Simulation summary

r2SCAN on HSE06 geometries gives the nickel interstitial (Ni_i) in α-aluminum oxide (charge +3, spin 1/2, about Ci symmetry, nucleus: Ni with 6 O at 1.85 to 1.98 Å and 2 Al at 2.27 to 2.28 Å, part of the defect and with the most spin) (remark: transition-metal guests' couplings missed their lab check; much of the isotropic part may be the PAW potential's error; the orbital term is left out, and may be large) an A_iso(⁶¹Ni) of 52.3 MHz.